Computed values

[GGA-PBEsol] trigonal NiCoTiSi6 (P3m1, No. 156), strained +4.5% in shear between [0001] and [11-20]: D(E) averaged from about 0.2 eV below to about 0.2 eV above EF = 0.254 states/eV per atom, E_strained − E_unstrained = 9.317 meV per atom, σ_shear = 4.793 GPa
[MACE-MPA-0 (machine-learned potential)] tetragonal ordered W0.5Mo0.5Si2 (I4_1/amd, No. 141) (remark: without LO-TO splitting): highest Γ-point phonon frequency = 403 cm^-1